Simulation summary

gas-phase reaction GaCl2(iPr-amd) → GaCl2 + iPr-amd, iPr-amd: N,N'-diisopropylacetamidinato
functional: ωB97M-V//PBE0-D3(BJ)
remark: not checked against measurements
bond dissociation enthalpy at 298 K: 412.8 kJ/mol
Gibbs energy of reaction at 298 K and 1 bar: 353 kJ/mol
Gibbs energy of reaction at 500 K and 1 bar: 309 kJ/mol
Gibbs energy of reaction at 700 K and 1 bar: 266 kJ/mol

aqueous [Zr(NH3)(OH)2(H2O)5]²⁺, dodecahedral, singlet
functional: B3LYP-D4/C-PCM with no outer waters
O-H bond length of the most positive H: 0.972 Å
zero-point energy: 496.4 kJ/mol
coordination number of Zr: 8

InGaZnO$_{4}$ (amorphous), O atom (bonded to 1 In and 2 Ga; 2.88 Å from the defect) at an O vacancy (charge +2; the missing O was bonded to 3 In and 1 Ga; nearest metals Ga at 2.2 Å, In at 2.2 Å, In at 2.3 Å, In at 2.6 Å and Ga at 3.4 Å)
functional: LAK on r2SCAN geometries
remark: such values missed their lab check; a learned potential made the glass
quadrupole coupling C_Q of ¹⁷O: 5.81 MHz

amorphous In-Ga-Zn-O (In:Ga:Zn = 2:1:1), O atom (bonded to 1 In and 3 Zn; to 1 In and 4 Zn without the defect; 3.08 Å from the defect) at an O vacancy holding one H (charge -1; as H on metal; the missing O was bonded to 2 In and 1 Ga; nearest metals In at 1.9 Å, Ga at 2.1 Å, In at 2.3 Å, Zn at 2.7 Å and Zn at 3.2 Å)
functional: LAK on r2SCAN geometries
remark: such values missed their lab check; a learned potential made the glass; it may ionize in a larger cell; metals trap two of the electrons, and in HSE06 such forms are almost never as stable as charge +1
quadrupole coupling C_Q of ¹⁷O: 1.57 MHz

Ga on Sn's site in free-standing monolayer SnS (puckered)
functional: rev-vdW-DF2
remark: not checked against measurements
formation energy when neutral (from solid Ga and α-Sn): 0.64 eV

GaAs, Ga vacancy neighboring substitutional O on the As site, charge -1, spin 1/2, about Cs symmetry, nucleus: As with 3 Ga at 2.43 to 2.47 Å, with the most spin, mean of 2 alike
functional: HSE06 hybrid DFT
remark: the isotropic part lacks core polarization; in a test radical the isotropic part was over 25% off the all-electron value
principal ⁷⁵As hyperfine value (smallest in size): 321 MHz
principal ⁷⁵As hyperfine value (middle in size): 326 MHz
principal ⁷⁵As hyperfine value (largest in size): 597 MHz

self-trapped holes (a peroxide at charge +2) in amorphous In-Ga-Zn oxide (In:Ga:Zn = 1:2:1), on atoms within a few Å of an O site at the top of the valence band, originally bonded to Zn at 1.89 Å, Zn at 1.92 Å, Zn at 1.94 Å, Fermi level at the conduction band minimum, against the perfect film
functional: HSE06 hybrid DFT
remark: a learned potential made the glass; not checked against measurements, and a related check on crystals missed; a single hole may be bound too weakly; one site in one model
formation energy (charge +1): 2.61 eV

m-HfO$_{2}$($\bar{1}$11)-supported Al_6 cluster (bare support), lowest heaped or upright form
functional: r2SCAN+rVV10
shortest Al-Al distance within the cluster: 2.48 Å
shortest distance to a surface O atom: 1.78 Å
net Hirshfeld spin moment on the cluster: 0.0 μB
adhesion energy against the free cluster frozen in this shape (positive if bound): 6.99 eV

clean (010)-oriented β-Ga$_{2}$O$_{3}$ slab, reaction Ga(hfac)3* + 3 H* (on O) → Ga vacancy holding 3 H + Ga(hfac)3(g) at a top Ga atom (originally bonded to 3 O), 1.37 nm² cell
functional: ωB97M-V//r2SCAN+rVV10
remark: not checked against measurements; crowded by its periodic images; the surface is metastable, as it has a lower form
desorption energy of the etch product: 3.89 eV

Ru(0001) with 6.0 Cl per nm² on its terrace, etch step *RuCl2 + *Cl → RuCl3(g) (the Ru is an adatom, and takes Cl from the terrace), 1.01 nm² cell
functional: rev-vdW-DF2//r2SCAN+rVV10
remark: not checked against measurements
activation barrier: 0.10 eV

zinc at the Σ9 (221)[1$\bar{1}$0] symmetric tilt grain boundary in fcc copper, one solute atom per 0.77 nm²
functional: RPBE
remark: only its sign in r2SCAN was checked against measurements
Rice-Wang change in the work of separation per solute atom (negative if embrittling) (solute left where the cleavage finds it): -0.16 eV

AlMe2(OiPr) adsorbed on bare bixbyite Y2O3(111), coverage 0.52 per nm², intact
functional: rev-vdW-DF2//r2SCAN+rVV10
remark: not checked against measurements; counts from the monomer, though the vapour can be largely dimers
adsorption energy (negative if bound): -3.33 eV